Simulation summary

[r2SCAN] 4H-SiC crystal grown at 1600 °C (anion share 1) with Al incorporated at 10^18.4 cm⁻³: log₁₀ of the hole density in cm⁻³ = 17.75, acceptor binding energy = 0.160 eV, dopant supersaturation = -1.16 eV
[r2SCAN] SnS grown at 300 °C (anion share 0.7) with Na at a doping level of 10^20.2 cm⁻³: log₁₀ of the hole density in cm⁻³ = 20.20, acceptor binding energy = 0.00141 eV, log₁₀(solubility/cm⁻³) = 20.11, dopant supersaturation = 0.0318 eV